First-principles data

Formula & Space group & Case & Theory & Computed minimum vertical band gap [eV] \\
\hline
trigonal ordered MoS1.5Se0.5 & P3m1 & uniaxial strain ∥ [1-100]: +3.6%, transverse dimensions constant & HSE06@PBE & 1.721 \\
rhombohedral Sb2SSeTe & R3m & biaxially strained by +1.5% in the (0001) plane & rVV10 & 0.446 \\
orthorhombic Sn2CTe6 & C222 & at p = 2 GPa & r²SCAN & 0.374 \\
monoclinic Y2GeHfO7 & Cm & - & r²SCAN & 4.998 \\